Compound	Space group	Method	Remark	Result
orthorhombic RhSi	Pnma	r2SCAN	not checked against measurements	bulk ballistic conductance per area at 300 K (along [001]) 0.239 ×10¹⁵ S/m²
NiAl	Pm-3m	RPBE on rescaled r2SCAN geometries	not checked against measurements	bulk ballistic conductance per area at 300 K (along [110]) 0.997 ×10¹⁵ S/m²